{"formula": "L11 PtCo", "xc": "WC", "density of electronic states g(E) within roughly 0.2 eV on either side of the Fermi level [states/eV per atom]": 1.101, "Fermi-surface average of vF [10⁵ m/s]": 3.799, "electron spin polarization in an energy window around EF [%]": -65.82, "largest single-site spin moment (m_max) [μB]": 1.925, "lab value": "PtCo (CuAuI type, P4/mmm): ordered moment 1.6 μB (for Co, ordered)"}